We ran HSE06 on r2SCAN geometries on an O atom (bonded to 2 In and 1 Zn; 3.04 Å from the defect) at interstitial H (charge -1; as H on metal; nearest metals Zn at 1.6 Å, In at 2.5 Å, Zn at 2.7 Å, Zn at 3.0 Å and In at 3.1 Å) in low-density amorphous InGaZnO4 (4.75 g/cm³) (remark: such values missed their lab check; a learned potential made the glass; usually not the lowest form at this charge; includes a lasting rearrangement of the glass) and found that its electric quadrupole coupling constant C_Q of the O-17 nucleus is 5.66 MHz.